First-principles data

Calculations on tetragonal Mg$_{4}$Rh$_{3}$Cu (I4/mmm, tetragonal) with r2SCAN yield a real part of the dielectric constant at a wavelength of 633 nm of -10 and an imaginary permittivity ε″ at 633 nm of 17.

With r2SCAN, we obtain for CuMg2Nb2O8 (C2/c) a convex hull distance ΔE$_{hull}$ of 61 meV atom⁻¹, an energy of cohesion of 5.89 eV per atom and a D$_{calc}$ of 4.92 g cm⁻³.

With r2SCAN shifted to the HSE06 gap, we obtain for monoclinic Ca$_{2}$ScTaO$_{6}$ (P2$_{1}$/c, monoclinic) a 589 nm refractive index for polarization 53° off the c-axis of 2.03, a b-axis refractive index at 589 nm of 2.05 and a refractive index n at 18° from [100] (λ = 589 nm) of 2.05.

With r2SCAN, we obtain for orthorhombic Y$_{3}$Ga$_{2}$Sn$_{2}$ (Immm, orthorhombic) a worst-axis ρ$_{0λ}$ of 31.1 ×10⁻¹⁶ Ω m².

Calculations on triclinic C$_{17}$H$_{11}$NO$_{4}$ (P-1, triclinic) with r2SCAN+rVV10 yield an electron occupation of the 2p subshell per nitrogen atom of 3.5 and an occupied N 2p band centre relative to the VBM of -5.18 eV.

With r2SCAN+rVV10, we obtain for C12H18AgN5O3S (#31) a hole eff. mass (c direction) of 8.2 m_0, an effective hole mass parallel to a of 17 m_0 and a m$_{h}$* along b of 19 m_0.

Calculations on Na2Sc2ZrS6 (C2/m) with r2SCAN yield a first-neighbor distance r(Zr–S) of 2.57 Å, a first-neighbor distance r(Sc–S) of 2.58 Å and a first-neighbor distance r(Na–S) of 2.87 Å.

Calculations on orthorhombic SrPu$_{2}$S$_{4}$ (Cmcm, orthorhombic) with r2SCAN+rVV10 shifted to the HSE06 gap yield a refractive index along the a axis at 589 nm of 1.98, a b-axis refractive index at 589 nm of 2.61 and a n (E ∥ c, λ = 589 nm) of 2.48.

With r2SCAN, we obtain for BaSrAgGe3 (Fmmm) a reflectivity (450 nm) of 44 %, a reflectivity (550 nm) of 43 %, a reflectivity (633 nm) of 42 % and a reflectivity (650 nm) of 41 %.

Calculations on rhombohedral MgCdTe$_{2}$ (R3m, rhombohedral) with r2SCAN+rVV10 yield an electron occupation of the 4d subshell per cadmium atom of 10, an occupied Cd 4d band centre relative to the VBM of -8.06 eV, an electron occupation of the 5s subshell per tellurium atom of 1.9, an occupied Te 5s band centre relative to the VBM of -10.49 eV, an electron occupation of the 5p subshell per tellurium atom of 5.2 and an occupied Te 5p band centre relative to the VBM of -1.77 eV.

With r2SCAN+rVV10, we obtain for monoclinic C$_{14}$H$_{12}$N$_{2}$O$_{6}$Zn (C2/c, monoclinic) an elastic constant C$_{46}$ of -7.6 GPa.

With r2SCAN, we obtain for Ba4SrBi3O12 (Im-3m) a ħω_p of 1.83 eV, an rms band velocity at the Fermi level of 3.95 ×10⁵ m/s and a figure of merit ρ$_{0λ}$ of 59.6 ×10⁻¹⁶ Ω m².